Computed values

LaCuZn in Pnma was studied in DFT (r2SCAN), where its shear modulus equals 15 GPa and its Young's modulus equals 43 GPa.

ZnSiP2 (zinc silicon diphosphide) in P-4m2 was studied in DFT (r2SCAN), where its net moment equals 0.0 μB/atom.